PBEsol+U predicts that chalcopyrite ZnSnAs2 (I-42d) (-2.4% uniaxial strain along [001], other dimensions held) has a calculated lowest direct bandgap of 0.153 eV. In the lab, unstrained ZnSnAs2 (chalcopyrite, I-42d) shows a band gap of 0.73 eV (at Γ).
DD-RSH-CAM+SOC gives zircon-type LuPO4 (I41/amd) (at 16 GPa) a calculated lowest direct bandgap of 10.86 eV. In the lab, LuPO4 (I41/amd) at ambient pressure shows a band gap of 8.3 eV.
HISS gives cubic magnesium fluoride (MgF2) (#227) a calculated lowest direct bandgap of 9.644 eV. Measurements on MgF2 (P42/mnm) find an optical gap of 11.8 eV (single crystal).
DFT (PBEsol) gives tetragonal B5N4P (#82) (+0.8% [001] uniaxial strain) a calculated lowest direct bandgap of 3.421 eV.